Simulation summary

Calculations on Zr₂Ru₃Sb₂ in R3m, No. 160 (T/K = 600) with r2SCAN yield a lattice thermal conductivity (a) of 5.9 W/(m K), a lattice thermal conductivity (b) of 5.9 W/(m K) and a lattice thermal conductivity (c) of 5.1 W/(m K).
Calculations on In₂CrF₆ in P1̄, No. 2 (T/K = 300) with r²SCAN+U yield a lattice thermal conductivity of 1.7 W/(m K), an isotopically pure lattice thermal conductivity of 1.7 W/(m K), a lattice thermal conductivity in 100 nm grains of 1.5 W/(m K), a lattice thermal diffusivity of 0.67 mm²/s, an isochoric heat capacity of 2.61 MJ/(m³ K) and a heat capacity weighted anharmonic linewidth percent of frequency of 6.2.